Simulation summary

DFT-HSE06 gives PbSc2S4 [Pnma] a calculated band gap of 2.40 eV.

DFT-HSE06 predicts that cubic PbTiO3 has a calculated band gap of 2.73 eV.